Simulation summary

Calculations on orthorhombic Pb3O4 (trilead tetraoxide) (Pbam) (at 300 K) with r²SCAN yield a 3rd-order/2nd-order force ratio in percent for thermal displacements with classical statistics of 17, a percentage of the inverse lifetime of heat-carrying phonons due to four-phonon collisions of 17 and a wave-like tunneling share of κ_L in percent of 15.